compound, space group, theory, structural energy difference relative to the Imma form [meV per atom]
hexagonal YAlO3, "P6_3/mmc, hexagonal", DFT-PBEsol, 83.19
fluorite-type SiO2, "Fm-3m, cubic", non-SCC DFTB (tight binding), 1586